{"formula": "Ga₆PAs₅", "sg": "C222, #21", "xc": "HLE17", "calculated smallest direct gap [eV]": 0.809}
{"formula": "chalcopyrite ZnSiSb₂", "case": "+0.5% biaxial strain in the (100) plane", "xc": "DD-RSH-CAM", "calculated smallest direct gap [eV]": 1.180}